Calculated properties

Crystal; Space group; Case; Functional; Remark; Result; measured
Zr2TaSiC4; P3m1; (11-20) surface, 8.5 Å film; DFT (PBEsol); -; density of electronic states g(E) within roughly 0.2 eV on either side of the Fermi level 0.303 states/eV per atom; -
triclinic HFeO2; P1; -; r²SCAN+rVV10; -; largest single-site spin moment (m_max) 3.944 μB; HFeO2 (α (goethite), Pnma): ordered moment 4 μB (for Fe)
tetragonal Ca4YIn5; P4/mmm; -; DFT (r2SCAN); -; formation enthalpy -0.59 eV/atom; -
rhombohedral BaZnAl2(11-20) slab; R-3m; 6.5 Å thick film; hybrid DFT (HSE06); -; density of electronic states g(E) within roughly 0.2 eV on either side of the Fermi level 0.411 states/eV per atom; -
TiP2O6F2; P-3; -; HSE06+D3; -; computed band gap 4.62 eV; -
cubic MgSc3O; Pm-3m; Vac_O⁰ center, 40-site supercell, all Δμ = 0 relative to the elemental phases; OFR2; doubtful: it includes the strain energy of another functional's geometry; formation energy E_f 6.76 eV; -
triclinic Ca2Mn2O2SSe; P1; Vac_Se⁰ center, 32-atom host supercell; DFT (r2SCAN); -; "net spin magnetic moment per cell 0.000 μB; largest single-site spin moment (m_max) 3.996 μB"; -
orthorhombic PbSn3Te4; Cmmm; Bi_Sn center (site 1 of 2), 1 in every 12 substituted; DFT-LDA; -; energy of substitution 0.69 eV; -